First-principles data

compound, case, functional, remark, initial-state gallium 1s core-electron binding energy minus its mean value in the film without defects [eV], initial-state Ga 1s core-level binding energy shift relative to the same atom in the defect-free structure [eV]
"gallium zinc oxide (amorphous, 5 Ga per 1 Zn)", "Ga atom (bonded to 4 O; 3.02 Å from the defect) at interstitial H (charge +1; as a hydroxyl; nearest metals Ga at 2.4 Å, Ga at 2.4 Å, Ga at 2.8 Å, Ga at 3.0 Å and Ga at 3.1 Å)", r²SCAN, "not checked against measurements; a learned potential made the glass; without the cell's charged background, about 0.2 eV higher per unit of positive charge; with the core hole its sign may differ", -0.25, 0.15
"gallium zinc oxide (amorphous, 2 Ga per 1 Zn)", "Ga atom (bonded to 4 O; 3.16 Å from the defect) at interstitial H (charge -1; as H on metal; nearest metals Zn at 1.7 Å, Ga at 1.7 Å, Ga at 3.2 Å, Ga at 3.3 Å and Ga at 3.4 Å)", r²SCAN, "not checked against measurements; a learned potential made the glass; usually not the lowest form at this charge; includes a lasting rearrangement of the glass; without the cell's charged background, about 0.2 eV higher per unit of positive charge; with the core hole its sign may differ", -0.15, -0.48